When ScCoIr2B2 (Cccm) (-2% biaxial strain in the (010) plane) is calculated with PET-OMat-S (machine-learned potential) (remark: without LO-TO splitting), the highest phonon wavenumber at q = 0 (without LO–TO splitting) is 842 cm⁻¹. We ran DFT-HSE06 on GdNbO4 (I41/amd) (remark: without LO-TO splitting) and found that its highest phonon wavenumber at q = 0 (without LO–TO splitting) is 916 cm⁻¹. When SrPd2GeP (I4mm) is calculated with DFT-PBEsol (remark: without LO-TO splitting), the highest phonon wavenumber at q = 0 (without LO–TO splitting) is 275 cm⁻¹. When Pb3ZnSTe3 (Amm2) is calculated with PET-OMAD-S (machine-learned potential) (remark: without LO-TO splitting), the highest phonon wavenumber at q = 0 (without LO–TO splitting) is 214 cm⁻¹.